Calculated properties

1. Ba2Mg6In intermetallic in C2/m, No. 12, (100) facet, 10.6-Å-thick slab: HISS work function φ 2.7 eV
2. GeSiZr4 in P4/mcc, No. 124, (101) facet, 8.3-Å-thick slab: DFT (PBEsol) work function φ 3.5 eV
3. vanadium silver sulfide V4AgS8 in I-4m2, No. 119, (001) facet, 14.4-Å-thick slab: hybrid DFT (HSE06) work function φ 5.9 eV
4. Sc3Ru2Pt intermetallic in P4/mmm, No. 123, (101) facet, 12.2-Å-thick slab: HSEsol work function φ 3.4 eV
5. IrNi2 intermetallic in I4/mmm, No. 139, (001) facet, 5.1-Å-thick slab: DFT (PBEsol) work function φ 5.0 eV
6. CoCu6Al intermetallic in R-3m, No. 166, (11-20) facet, 8.0-Å-thick slab: HISS work function φ 4.8 eV
7. MgScCuZn intermetallic in F-43m, No. 216, (110) facet, 9.0-Å-thick slab: hybrid DFT (HSE06) work function φ 3.8 eV
8. NiCu2Al2 intermetallic in Cm, No. 8, (010) facet, 7.1-Å-thick slab: DFT (r2SCAN) work function φ 4.5 eV
9. AsScTe in Pnma, No. 62, (010) facet, 9.7-Å-thick slab: HISS work function φ 4.9 eV
10. Sr2Pd2Ag intermetallic in P4/mbm, No. 127, (100) facet, 18.5-Å-thick slab: r2SCAN+SOC work function φ 2.4 eV
11. lanthanum gallium telluride La2GaTe in Cmcm, No. 63, (001) facet, 17.4-Å-thick slab: DFT (r2SCAN) work function φ 2.8 eV
12. zirconium niobium carbide Zr4NbC4 in I4/m, No. 87, (001) facet, 9.3-Å-thick slab: hybrid DFT (HSE06) work function φ 3.4 eV
13. Mn2Rh3Ge, (010) film, about 13 Å thick (on the ordered crystal's own axes): DFT (PBEsol) work function φ 4.7 eV
14. scandium zirconium germanide ScZrGe in P4/nmm, No. 129, (001) facet, 22.5-Å-thick slab: r2SCAN+rVV10 work function φ 3.2 eV
15. palladium gold silicide Pd2AuSi4 in R-3m, No. 166, (11-20) facet, 9.7-Å-thick slab: rev-vdW-DF2 work function φ 4.7 eV
16. Mo2RhNi in Pmmm, (110) surface, 11.0 Å film: DFT (PBEsol) work function φ 5.1 eV
17. Au2In3 intermetallic, (0001)-cut slab, roughly 13 Å in thickness, outermost In sites occupied by Cu: DFT (r2SCAN) work function φ 4.9 eV
18. Pt2Pd7 intermetallic in P-31m, No. 162, (11-20) facet, 7.1-Å-thick slab: DFT (r2SCAN) work function φ 5.1 eV
19. CrCo5 intermetallic, (100)-cut slab, ≈7-Å-thick layer, film plane {110} in the underlying cubic frame, outermost Co exchanged for Rh: DFT-LDA (remark: doubtful) work function φ 4.7 eV
20. MgAgCu2 intermetallic, (100)-cut slab, ~10 Å slab cut parallel to {110} of the tetragonal parent structure, with Pd occupying the outermost Ag sites: DFT (PBEsol) (remark: doubtful) work function φ 4.1 eV
21. LaYPt2 intermetallic in Amm2, No. 38, (110) facet, 10.2-Å-thick slab: DFT (PBEsol) work function φ 3.1 eV
22. Sc2Ni2Zn intermetallic, (010)-cut slab, ~8 Å thick, indexed on the ordered crystal's axes: DFT (r2SCAN) work function φ 3.9 eV
23. HfPtZn intermetallic in Cmcm, No. 63, (100) facet, 4.3-Å-thick slab: SG4 work function φ 4.4 eV
24. Sc2IrCoGa4 in Amm2, (010) surface, 8.1 Å film: DFT (r2SCAN) work function φ 4.4 eV